Computed values

According to PBE0-D3(BJ)//ωB97X-D3(BJ), the gas-phase dissociative electron attachment e⁻ + InMe3(NHMe2) → InMe2(NHMe2) + CH3⁻ (remark: not checked against measurements) has a thermochemical threshold Eth(0 K) of 2.81 eV.

At the r2SCAN+rVV10 level, the reaction MeOH → OMe* + H* (dissociative adsorption) on bare (0001) face of low quartz (SiO2) terminated by siloxane groups (cell area 1.44 nm²) (remark: the saddle covers only part of the step; the saddle may be that of another motion) shows a change in zero-point energy from the adsorbed initial state to the transition state of 0.03 eV and a zero-point vibrational energy (ZPVE) correction to the transition state energy with respect to the isolated reactants of 0.05 eV.

According to rev-vdW-DF2, N in place of one Al atom 2.1 Å below the Al/Ru-terminated RuAl(110) surface (N relaxes off the site) (remark: this method missed its lab check on pure metals; metastable, as a structure with a displaced host atom lies over 1 eV lower) has a substitutional impurity formation energy (μ_N set by gaseous NH3 minus 3/2 H2, μ_Al by bulk solid Al) of 4.27 eV and a segregation energy relative to the equivalent site 4.2 Å below the surface (negative if this site is favored) of -0.15 eV.

According to LAK on r2SCAN geometries, an O atom (bonded to 1 In and 3 Zn at 1.91 to 2.13 Å) in amorphous InGaZnO_x (In/Ga/Zn molar ratio 4/2/3) (non-defective cell, melt-quench realization 1) (remark: such values missed their lab check; a learned potential made the glass) has an oxygen-17 quadrupolar coupling C_Q of -2.38 MHz.

According to DFT (LDA), perovskite (SrTiO3)_8 containing 1 substitutional Sn at Ti positions (stress-free, space group R3, pseudocubic axes a ≤ b ≤ c, single domain at 0 K and fixed strain) (remark: the same calculation in r2SCAN+rVV10 missed its lab check; the cell is polar, so this may be a frozen ferroelectric's response; omits the quantum motion that keeps real SrTiO3 non-polar) has a minimum principal static relative permittivity of 244, a second-largest principal static dielectric constant of 244 and a largest principal static dielectric constant of 302.

According to DFT (r2SCAN), H interstitial in amorphous InGaZnO4 (cooling rate 270 K/ps) (In–H–In bridge in charge state -1, bonds of 1.89 and 1.93 Å, min. H···O separation 2.42 Å) (remark: a learned potential made the glass; this method's wavenumbers just missed their lab check) has a highest harmonic wavenumber of H of 1392 cm^-1 and a q_Bader(H) of -0.42 e.

At the B3LYP-D4/C-PCM with no outer waters level, [MoOF4(HF)](aq) (distorted octahedral, S = 0) shows a d(F–H) of the most positively charged hydrogen of 0.943 angstrom, a zero-point energy of 60.6 kJ mol⁻¹ and a number of atoms coordinated to Mo of 6.

According to PBE0-D3(BJ)//ωB97X-D3(BJ), the gas-phase dissociation Hf(iPr)Cl3 → HfCl3 + iPr (remark: not checked against measurements) has a bond dissociation energy (BDE) at 0 K of 2.93 eV.

At the r2SCAN ΔSCF on r2SCAN+rVV10 geometries level, an N atom (bonded to 2 N, and to 2 Mo of the surface) of intact adsorbed benzotriazole on Mo(110), with half a layer of O in threefold hollows (2×1) (coverage 0.89 per nm²) (remark: not checked against measurements) shows a core-level N 1s binding-energy shift (relative to N bonded to 2 N in gaseous benzotriazole, after adding the adsorbate-free surface's work function) of -1.04 eV, an initial-state part of the N 1s shift (relative to N bonded to 2 N in gaseous benzotriazole, after adding the adsorbate-free surface's work function) of 2.66 eV and a final-state (screening) part of the N 1s shift (relative to N bonded to 2 N in gaseous benzotriazole, after adding the adsorbate-free surface's work function) of -3.70 eV.

According to DD-r2SCAN, Be on Hf's site in monoclinic HfO2 (P21/c) (net spin 0 μB at charge 0 and 1 μB at charge -1, in a metastable form at charge -1) (remark: it has rearranged away from the named sites; the same atoms are lower as another defect; one charge is never the lowest (negative U)) has a mass-weighted atomic displacement between the relaxed 0 and -1 charge states of 6.14 amu^½ Å and a largest single-atom relaxation between charge states 0 and -1 of 0.89 angstrom.

At the HSE06 (partly with r2SCAN force constants) + T-matrix and Boltzmann transport level, La_Mg in cubic Mg1 O1 (Fm-3m) (q = +1, no scattering by free electrons or holes) (remark: the same calculation in r2SCAN missed its lab check on dopants that give free carriers; the defect's scattering is probably a little low) shows a lattice thermal conductivity at 300 K for a defect concentration of 1 × 10¹⁷ cm⁻³ of 54.8 W/mK, a lattice thermal conductivity κL (300 K, 1e18 defects/cm³) of 54.3 W/mK, a lattice thermal conductivity κl (300 K, 1e19 defects/cm³) of 50.5 W/mK, a lattice thermal conductivity (LTC) with 1 × 10^20 defects/cm^3 at T = 300 K of 34.7 W/mK and a lattice part of the thermal conductivity at 300 K with 1 × 10²¹ defects per cm³ of 13.4 W/mK.

According to optB88-vdW//rev-vdW-DF2, the step in which adsorbed Pt(CH3)2 and adsorbed H react to give adsorbed Pt(CH3) and adsorbed CH4 on Pt(111) (remark: this method puts whole depositions too far uphill) has a ΔE of reaction with adsorbates at infinite separation of 0.01 eV.

At the HSE06//r2SCAN+rVV10 level, the removal of one surface atom as NH3(g) on GaN(0001) with 75% of the surface Ga atoms terminated by OH and 25% by H2O, after adsorption of 1.9 HCl/nm² (1.05 nm² supercell) (remark: not checked against measurements; a rebuilt layer, which a real surface needn't reach; an upper bound; the polar slab has an unscreened field; the starting surface has a lower form) shows an energy of removal at the most favourable site found, using surface ligands where any are needed of 0.94 eV.

At the ωB97M-V/SMD//B3LYP-D4 with no outer waters and a literature proton hydration energy level, aqueous dissociation ([Al(C2H5NO2)(OH)(H2O)4]^2+ = [Al(C2H4NO2)(OH)(H2O)3]^+ + H2O + H^+) (ligand, in any protonation state: glycinate) (remark: this method missed its lab check; the method's mean absolute error on like measurements is 4.1 log units) shows a dissociation constant (pKa, 25 °C) of -2.0 and a standard Gibbs free energy change for the reaction at 25 °C of -11.4 kJ mol⁻¹.

According to optB88-vdW//rev-vdW-DF2, a monoclinic Al1 Cu1(201) slab (C2/m) (outer planes as cut: AlCu/Al/Cu2/Cu at depths of 0.0/0.1/0.7/0.8 Å, axes: 12.1 × 4.1 × 6.9 Å) (remark: not checked against measurements) has a surface energy γ (at mid-range chemical potentials) of 1.3 J/m².

At the r2SCAN+rVV10 level, Pca2₁ Hf0.5Zr0.5O2 with 6.25% Y on cation sites, compensated by vacancies on 1.56% of O sites (ε = -3% (biaxial), (111) film, Hf15Zr15Y2O63 SQS supercell, uniform P reversal, spacer and polar layers trading places) shows a transition-state cell volume normalised by the number of cation sites of 33.10 Å3 and a theoretical E_gap (at the transition state) of 4.0 eV.

According to r2SCAN ΔSCF, an O atom (neighbours Ga at 1.89 Å (which has 4 O), Ga at 2.09 Å (5 O), In at 2.16 Å (6 O), In at 2.21 Å (5 O)) in amorphous In-Ga-O with In:Ga = 1:1 (non-defective cell, melt-quench realization 3) (remark: not checked against measurements; a learned potential made the glass) has an O 1s XPS binding energy shift vs. the mean over O atoms in the defect-free film of 0.41 eV.

At the r2SCAN+rVV10 level, MoO2Cl2 adsorbate on TiN(111) with a mixed O/O-H termination (2:1) that completely fills the next-layer N sites (not dissociated, surface concentration 1.08E14 cm-2) (remark: an idealized termination) shows an adsorbate net charge from Bader analysis of -0.54 e, a Φ(with adsorbate) − Φ(without adsorbate) of 1.96 eV and an absolute Hirshfeld spin moment of the adsorbate of 0.70 Bohr magnetons.

According to ωB97M-V//ωB97X-D3(BJ), the product complex of the gas-phase abstraction Ru(C2H5)Cp(CO)2 + OH → Ru(CH3CH)Cp(CO)2 + H2O (doublet) (remark: not checked against measurements) has a relative enthalpy at 298 K (vs. separated reactants) of -111.1 kJ mol⁻¹.

At the RPBE on rescaled r2SCAN geometries level, the Si-F pair (Si on Al's site and F off-centre on a vacant Al site) in Al (Fm-3m) (108-site supercell, 4.11 Å apart, on lattice sites 2.82 Å apart, sharing no host neighbours, F beside 3 Al) (remark: the same calculation in r2SCAN missed its lab check on indium's pairs in Cu and Ag; takes r2SCAN's k-mesh correction, which is too large for this functional; may include binding to the vacancy beside F) shows an E_bind (> 0 attractive, < 0 repulsive) of 0.050 eV.

At the DFT (r2SCAN) level, chlorine at the Σ17 (410)[001] symmetric tilt boundary in face-centered cubic copper (1 solute atom per 0.79 nm²) (remark: not checked against measurements) shows a free surface segregation energy E_seg (bulk Cu substitutional reference, most stable site on either fracture surface, exothermic negative) of -4.21 eV.

According to PBE0-D3(BJ), the gas-phase reaction PtCl2(cod) → PtCl(cod) + Cl (cod: 1,5-cyclooctadiene) has a Pt-Cl bond distance to the departing ligand in the reactant complex of 2.287 angstrom, an overall Wiberg-Mayer bond order between the leaving ligand and the rest of the complex of 0.53, a compliance-based force constant of the bond that breaks of 216 N/m, a Bader charge of the leaving ligand in the reactant of -0.49 e and an electronic dissociation energy to unrelaxed fragments of 382 kJ mol⁻¹.

At the DFT (r2SCAN) level, a Ga atom (bonded to 4 O; 3.16 Å from the defect) at an O vacancy (charge 0; the missing O was bonded to 3 Ga; nearest metals Ga at 1.3 Å, Ga at 1.7 Å, Ga at 3.0 Å, Ga at 3.2 Å and Ga at 3.3 Å) in amorphous Ga2O3 (remark: such values missed their lab check; a learned potential made the glass; includes a lasting rearrangement of the glass) shows a ⁷¹Ga quadrupolar coupling constant C_Q of 19.0 MHz and a quadrupole asymmetry parameter η of 0.29.

According to RPBE, a single Au self-diffusion hop by the vacancy mechanism in monoclinic Al1 Au1 (P21/m) (initial site Au 2e (first neighbor Al, 2.61 Å), final site Au 2e (first neighbor Al, 2.59 Å), jump distance 3.1 Å, fractional Δx = -0.12, Δy = 0, Δz = -0.48, lattice angle β = 92°) (remark: not checked against measurements) has a forward hop barrier of 1.05 eV and a backward hop barrier of 0.96 eV.

At the hybrid DFT (HSE06) level, a metal–insulator–metal stack of a-SiO2 between Mo(110) electrodes, with 1.8 more O atoms per nm² (remark: one small model of the interface) shows an electrons gained by the electrode per interface area (QTAIM/Bader) of -4.63 per nm².

At the r2SCAN + Boltzmann transport with a constant mean free path level, V2B3 (Cmcm) (r2SCAN structure, axes c < a < b) (remark: this method missed its lab check; the mean Hall coefficient's sign depends on the scattering that is assumed) shows an ordinary Hall effect (OHE) coefficient in a weak a-axis magnetic field at 295 K (negative for electrons) of 0.191 ×10⁻¹⁰ m³/C, an ordinary low-field Hall coefficient RH for B ∥ b at 295 K (negative for electrons) of 0.729 ×10⁻¹⁰ m³/C, a low-field ordinary Hall coefficient RH at 295 K for B ∥ c of 1.49 ×10⁻¹⁰ m³/C and an orientationally averaged weak-field ordinary Hall coefficient at 295 K of 0.803 ×10⁻¹⁰ m³/C.

At the ωB97M-V//r2SCAN+rVV10 level, acetylacetone (enol) adsorbed on amorphous WO3 slab with a surface OH density of 4.1 per nm², modeling the native oxide on tungsten (surface cell area 1.46 nm²) (remark: not checked against measurements; one patch of a glass that a learned potential made) shows a molecular adsorption energy, E(surface + molecule) − E(surface) − E(molecule) of -1.10 eV.

At the scalar-relativistic ωB97M-V level, the Te–Hg pair (neutral atoms, isolated) (lowest-lying state found, measured from the free-atom dissociation limit) (remark: not checked against measurements) shows a V(r = 0.9 Å) of 558.6 eV, a V(r = 1 Å) of 355.3 eV, a V(r = 1.1 Å) of 226.4 eV, a V(r = 1.2 Å) of 145.1 eV, a V(r = 1.3 Å) of 93.62 eV and a V(r = 1.4 Å) of 60.75 eV.

At the r2SCAN+rVV10 level, the reaction Si-H + HF → Si-F + H2 of one molecule with one Si-H bond in hydrogenated amorphous silicon carbonitride (SiCN:H) with 21% H (modelled as Si46N32C26H28) (at one 1.49 Å bond picked for a low transition state, with the attacked Si bonded to 1 H, 1 N and 2 C, and the leaving H to 1 Si) (remark: this method missed its lab check on reaction energies; the glass is a bond-switching model; other bonds change too; this glass's gap and easiest reactions may be those of defects) shows a ΔE_rxn (vs. free molecule + empty glass, by-product removed to the gas phase, negative = favourable) of -1.64 eV.

According to r2SCAN + transition-state theory with a kT/h prefactor, defect-free O site near the all-amorphous interface of Al2O3 on InGaZn4O7 (3.0 Å into the amorphous Al2O3 from interface 2, total charge +1, reaction: O-H → H on another O, sought towards the channel's middle) (remark: one path at one site in one model; not checked against measurements) has a base-10 logarithm of the reverse rate constant (s⁻¹) including zero-point energy at 125 °C of 2.8 and a base-10 logarithm of the reverse rate constant (s⁻¹) including zero-point energy at 400 °C of 7.2.

At the DFT (r2SCAN) level, copper atom replacing aluminum at the Σ3 [1-10](111) symmetric tilt grain boundary in NiAl of CsCl type (ground-state solute position, one solute per 0.57 nm² of boundary) shows a nearest Ni neighbour distance from the Cu solute of 2.37 angstrom, a nearest Al neighbour distance from the Cu solute of 2.75 angstrom, an atoms-in-molecules (AIM) charge of the Cu solute atom of -0.13 e and a V_Voronoi of the Cu solute of 11.7 Å3.

According to DFT (r2SCAN), the H_i-H_i associate in hexagonal La2O3 (charge +2, at a 4-fold site of O, C1 but nearly Cs symmetry, local vibrational mode: the 4th highest of 6, a bend or wag of H across its bond to O) has a mode kinetic energy fraction on the second of the defect's two H atoms of 0.92, a kinetic energy distribution (KED) fraction for one of the two H atoms in the defect of 0.07 and an inclination to the c axis of the motion of the other atom of the defect's hydrogen pair of 84 deg.